{"compound": "IGZO", "space_group": "R3m, #160", "system": "uniaxial strain ε = -4.5% along [0001]", "method": "MACE-MPA-0 (machine-learned potential)", "mean atomic volume [Å³ per atom]": 12.0}